Calculated properties

Formula & Symmetry & Theory & Result \\
\hline
WMo₂Al₈ & No. 12 & r2SCAN & ⟨q_Bader⟩(W) -3.52 e; ⟨q_Bader⟩(Mo) -2.63 e; ⟨q_Bader⟩(Al) 1.10 e \\
EuAtCl & No. 62 & r2SCAN+rVV10 & ⟨q_Bader⟩(Eu) 1.52 e; ⟨q_Bader⟩(At) -0.69 e; ⟨q_Bader⟩(Cl) -0.83 e \\
V6MnSi & Pm-3 & r2SCAN & ⟨q_Bader⟩(V) 0.43 e; ⟨q_Bader⟩(Mn) -1.11 e; ⟨q_Bader⟩(Si) -1.48 e \\
Ba₃Te₂Se & No. 164 & r2SCAN+rVV10 & ⟨q_Bader⟩(Ba) 1.42 e; ⟨q_Bader⟩(Te) -1.40 e; ⟨q_Bader⟩(Se) -1.46 e \\
N₃H₁₃S₂O₈ & No. 15 & r2SCAN+rVV10 & ⟨q_Bader⟩(N) -1.17 e; ⟨q_Bader⟩(H) 0.52 e; ⟨q_Bader⟩(S) 4.05 e; ⟨q_Bader⟩(O) -1.41 e \\
C₁₀H₁₄O₂ & No. 4 & r2SCAN+rVV10 & ⟨q_Bader⟩(C) 0.09 e; ⟨q_Bader⟩(H) 0.11 e; ⟨q_Bader⟩(O) -1.22 e \\
C₄H₃BF₂LiNO₄ & No. 62 & r2SCAN+rVV10 & ⟨q_Bader⟩(F) -0.86 e \\
Ca₂Rh₅SiB₂ & No. 127 & r2SCAN & ⟨q_Bader⟩(Ca) 1.29 e; ⟨q_Bader⟩(Rh) -0.54 e; ⟨q_Bader⟩(Si) 0.36 e; ⟨q_Bader⟩(B) -0.13 e \\
Ba6PdAu2 & Pnnm & r2SCAN & ⟨q_Bader⟩(Ba) 0.88 e; ⟨q_Bader⟩(Pd) -1.77 e; ⟨q_Bader⟩(Au) -1.76 e \\
LiV₂O₃(PO₄) & No. 4 & r2SCAN+U & ⟨q_Bader⟩(Li) 0.91 e; ⟨q_Bader⟩(V) 2.23 e; ⟨q_Bader⟩(P) 3.90 e; ⟨q_Bader⟩(O) -1.32 e \\
HfZrPt & No. 123 & r2SCAN & ⟨q_Bader⟩(Pt) -1.83 e \\
La₃CoPd & No. 14 & r2SCAN & ⟨q_Bader⟩(La) 0.97 e; ⟨q_Bader⟩(Co) -1.20 e; ⟨q_Bader⟩(Pd) -1.71 e \\
PtInSb & No. 216 & r2SCAN & ⟨q_Bader⟩(Pt) -1.12 e; ⟨q_Bader⟩(In) 0.79 e; ⟨q_Bader⟩(Sb) 0.33 e \\
Ba₃ZnGe₃ & No. 12 & r2SCAN & ⟨q_Bader⟩(Ba) 1.16 e; ⟨q_Bader⟩(Zn) -0.11 e; ⟨q_Bader⟩(Ge) -1.12 e \\
ErPtAs & No. 194 & r2SCAN & ⟨q_Bader⟩(Er) 1.79 e; ⟨q_Bader⟩(Pt) -1.16 e; ⟨q_Bader⟩(As) -0.63 e \\
Na₃Pr(BO₃)₂ & No. 14 & r2SCAN & ⟨q_Bader⟩(Na) 0.88 e; ⟨q_Bader⟩(Pr) 2.26 e; ⟨q_Bader⟩(B) 2.38 e; ⟨q_Bader⟩(O) -1.61 e \\
Hf₃Zr₂In₂ & No. 12 & r2SCAN & ⟨q_Bader⟩(Hf) 0.32 e; ⟨q_Bader⟩(Zr) 0.72 e; ⟨q_Bader⟩(In) -1.19 e \\
Na5NbS4Cl2 & Amm2 & r2SCAN+rVV10 & ⟨q_Bader⟩(Na) 0.87 e; ⟨q_Bader⟩(Nb) 1.97 e; ⟨q_Bader⟩(S) -1.14 e; ⟨q_Bader⟩(Cl) -0.88 e \\
Sc₆Ni₂Si & No. 71 & r2SCAN & ⟨q_Bader⟩(Sc) 1.14 e; ⟨q_Bader⟩(Ni) -2.20 e; ⟨q_Bader⟩(Si) -2.45 e \\
NiMnCl4 & P2/m & r2SCAN+U+rVV10 & ⟨q_Bader⟩(Ni) 1.17 e; ⟨q_Bader⟩(Mn) 1.44 e; ⟨q_Bader⟩(Cl) -0.65 e \\
K₂CuAsCl₆ & No. 5 & r2SCAN+rVV10 & ⟨q_Bader⟩(K) 0.88 e; ⟨q_Bader⟩(Cu) 0.71 e; ⟨q_Bader⟩(As) 1.30 e; ⟨q_Bader⟩(Cl) -0.63 e \\
ZrNbN2 & Pbcm & r2SCAN & ⟨q_Bader⟩(Zr) 1.91 e; ⟨q_Bader⟩(Nb) 1.62 e; ⟨q_Bader⟩(N) -1.77 e \\
AgScS₂ & No. 166 & r2SCAN & ⟨q_Bader⟩(Ag) 0.38 e; ⟨q_Bader⟩(Sc) 1.89 e; ⟨q_Bader⟩(S) -1.13 e \\
Y3AsTe3 & P63/m & r2SCAN+rVV10 & ⟨q_Bader⟩(Y) 1.84 e; ⟨q_Bader⟩(As) -1.81 e; ⟨q_Bader⟩(Te) -1.24 e \\